Computed values

ωB97M-V//r2SCAN+rVV10 predicts that the reaction SiH4(g) + H* → SiH3* + H2(g) (exchange with a surface group; the molecule's Si atom gives one of its own H atoms to the leaving group, and takes the surface's) at a surface Si atom on H-covered Si(111) (1.15 nm² cell) (remark: not checked against measurements) has an adsorption energy before reaction (negative if bound) of -0.17 eV, a reaction energy (from the separated reactants to the separated products) of -0.12 eV, a reaction energy (from the separated reactants to the adsorbed products, before desorption) of -0.16 eV and a desorption energy of the gaseous product of 0.04 eV.

r2SCAN+rVV10 predicts that the etch step (*O)3Si(CH3) + HCl(g) → (*O)3SiCl + CH4(g) (HCl replacing CH3) on amorphous SiO2 with 4.1 Si-CH3 per nm² (at the Si that starts bonded to O at 1.61, O at 1.64, O at 1.66 and C at 1.84 Å, whose 1.84 Å bond breaks, 1.45 nm² cell) (remark: not checked against measurements; one patch of a glass that a learned potential made; one site of one small amorphous model) has an adsorption energy before reaction (negative if bound) of -0.37 eV.

rev-vdW-DF2//r2SCAN+rVV10 predicts that the etch step (*Ge)2(*GeH)Si(OH) + H2O(g) → (*Ge)2Si(OH)2 + *GeH2 (H2O breaking the Si-Ge dimer bond) on Si0.5Ge0.5(100)-(2×1), with one H on each dimer atom (at the Si that starts bonded to O at 1.66, Ge at 2.39, Ge at 2.39 and Ge at 2.46 Å, whose 2.46 Å bond breaks, 1.22 nm² cell) (remark: not checked against measurements; one random arrangement of the alloy) has an adsorption energy before reaction (negative if bound) of -0.43 eV, a reaction energy (from the separated reactants to the product) of -0.84 eV and a reaction energy (from the separated reactants to the product, at the best site found) of -0.90 eV.